DFT results

- TiN (100), bare, H2 adsorbed on a full inhibitor layer of pyrrole (bound by pyrrole → C4H4N* + ½ H2; 3.9 per nm²), slab cell with a surface area of 1.78 nm²: rev-vdW-DF2//r2SCAN+rVV10 (remark: r2SCAN+rVV10 missed its lab check on layers' densities and losses; includes a rearrangement of the surface) molecular adsorption energy (negative if bound) -0.10 eV
- alpha-cristobalite SiO2(101) with 4.9 surface OCH3 sites/nm², HfCl4 adsorbed, slab cell with a surface area of 1.63 nm²: optB88-vdW//r2SCAN+rVV10 (remark: not checked against measurements) molecular adsorption energy (negative if bound) -1.04 eV
- hydroxylated monoclinic HfO2(-111), with 2.3 terminal OH and 2.3 bridging OH per nm², tricarbonyl(2,3-dimethylbutadiene)ruthenium adsorbed, 1.31 nm² cell: ωB97M-V//r2SCAN+rVV10 (remark: not checked against measurements) molecular adsorption energy (negative if bound) -1.11 eV